Simulation summary

Task: estimate the DFT (r2SCAN) result for Li substituting for Si in trinickel silicide (No. 221).
Answer: Bader charge of Li 0.83 e, magnetic moment of Li 0.01 μB, relaxation volume 0.7 Å³ and shortest Li-Ni distance 2.48 Å